Formula, Space group, Case, Theory, Remark, Result
FeCoNi₂, "Pmm2, orthorhombic", +1.6% biaxial strain parallel to (010), PBEsol, -, d_max from Co to its first coordination shell 2.508 Å; out-of-plane strain normal to (010) -1.798 %
TaNbN2, P-6m2, +1.5% uniaxial strain along [11-20], PBE, -, density of states within about 0.2 eV of the Fermi energy 0.075 states/eV per atom; strain energy per atom 3.742 meV per atom; uniaxial tensile stress (negative in compression) 7.322 GPa
Sr₂LaTaO₆, "R3̄, rhombohedral", -, SevenNet-l3i5 (machine-learned potential), -, elastic tensor component C44 39.27 GPa; Poisson's ratio (Voigt–Reuss–Hill average) 0.323; polycrystalline P-wave velocity 5.307 km/s; polycrystalline shear wave velocity 2.714 km/s; elastic Debye temperature θ_D 362.3 K
Li8MnAg4, Fmm2, -, PBE, -, magnetization M 0.0 μB per atom
defect chalcopyrite zinc selenogallate, "I4̄, tetragonal", +1% biaxial strain parallel to (001), PBE, -, mean atomic volume 25 Å³ per atom
CaZn₅O₆, "P3m1, trigonal", -, PBEsol, -, harmonic mean of the directional hole effective masses 0.776 m₀
TiNbO₄, "I4̄m2, tetragonal", "biaxially strained by +2.4% in the (001) plane, cell otherwise fixed", vdW-DF, -, magnetization M 0.1 μB per atom
BiAsSe2Te, R3m, -, PET-MAD-S 1.6+D3(BJ) (machine-learned potential), -, ΔE_f -0.2 eV per atom
Ti₂NiCN₂, "P3m1, trigonal", -, optB88-vdW, -, density of states within about 0.2 eV of the Fermi energy 0.525 states/eV per atom
SnPb2S3, Immm, +1.5% biaxial strain in the (001) plane, PBE, without LO-TO splitting, highest-frequency Γ mode without LO–TO splitting 198 cm⁻¹
TiMoRu₂, "P4/mmm, tetragonal", -, r2SCAN, doubtful: it includes the strain energy of another functional's geometry, ΔE_f -0.3 eV per atom
CoPtSi₂, "P2₁, monoclinic", -, r2SCAN+rVV10, doubtful: it includes the strain energy of another functional's geometry, ΔE_f -0.4 eV per atom